formula; space group; system; theory; remark; result
CaGe3Se4; R3m; -; B3LYP; -; mean atomic volume 26.8 Å^3/atom
titanium beryllium silicide TiBeSi; P6_3/mmc, no. 194; compare: structure; BEEF-vdW; -; "BEEF-vdW formation energy -0.527 eV per atom; formation energy uncertainty from the BEEF-vdW ensemble 0.108 eV per atom; σ(ΔE) relative to the lower-energy polymorph reported in its trial 35 meV/atom; ensemble probability of being more stable than the lower-energy structure reported in its trial 16 %"
lithium chromium oxide (LiCrO2); Pnma, no. 62; temperature: 300, grain: 20; r2SCAN+rVV10; without scattering by spins; "max. principal κL (300 K, BTE, r2SCAN) 21.40 W m-1 K-1; κL (avg., isotopically pure, 300 K, r2SCAN-BTE) 16.25 W m-1 K-1; BTE-calculated LTC along the a axis at 300 K using r2SCAN 13.59 W m-1 K-1; lattice contribution to the thermal conductivity along b at 300 K (Boltzmann transport, r2SCAN meta-GGA) 21.40 W m-1 K-1; lattice thermal conductivity along [001] at 300 K obtained by solving the BTE with r2SCAN force constants 12.94 W m-1 K-1"
ordered Mg0.5Zn0.5S; P-4m2, no. 115; temperature: 300; HSE06; -; lattice thermal cond. κ_latt ∥ c (T = 300 K, HSE06, Boltzmann eq.) 14.97 W m-1 K-1